First-principles data

Crystal	Space group	Functional	Remark	Result
Ti3O5	C2/m, #12	r²SCAN	-	maximum on-site magnetic moment 0.57 μ_B; saturation magnetic polarisation J_s 0.25 T; Fermi-level spin polarization magnitude 100 %; FM stabilisation energy against the most favourable competing order 6 meV per magnetic atom
CaMo3Tc3Ge6	P6mm, #183	r²SCAN	the magnetic order is undecided	maximum on-site magnetic moment 0.67 μ_B; saturation magnetic polarisation J_s 0.12 T; Fermi-level spin polarization magnitude 11 %; FM stabilisation energy against the most favourable competing order -0.1 meV per magnetic atom
Cu(BF4)F	C2/c, #15	r2SCAN+U+rVV10	-	maximum on-site magnetic moment 0.80 μ_B; saturation magnetic polarisation J_s 0.00 T; FM stabilisation energy against the most favourable competing order -11 meV per magnetic atom
Ti2CuC	P63/mmc, #194	r²SCAN	the magnetic order is undecided	maximum on-site magnetic moment 0.09 μ_B; saturation magnetic polarisation J_s 0.11 T; Fermi-level spin polarization magnitude 27 %; FM stabilisation energy against the most favourable competing order 2 meV per magnetic atom
InMo3Se6	Amm2, #38	r²SCAN	the magnetic order is undecided	maximum on-site magnetic moment 0.11 μ_B; saturation magnetic polarisation J_s 0.01 T; Fermi-level spin polarization magnitude 17 %; FM stabilisation energy against the most favourable competing order 1 meV per magnetic atom
Zn5Be4Fe3Si6O24	P1, #1	r2SCAN+U	the magnetic order is undecided	maximum on-site magnetic moment 3.33 μ_B; saturation magnetic polarisation J_s 0.11 T; FM stabilisation energy against the most favourable competing order -1 meV per magnetic atom
ZnNiO2	P4/mmm, #123	r2SCAN+U	-	maximum on-site magnetic moment 1.67 μ_B; saturation magnetic polarisation J_s 0.00 T; FM stabilisation energy against the most favourable competing order -112 meV per magnetic atom
TlCo4NbO7	P63mc	r2SCAN+U	-	maximum on-site magnetic moment 2.47 μ_B; saturation magnetic polarisation J_s 0.00 T; FM stabilisation energy against the most favourable competing order -46.6 meV per magnetic atom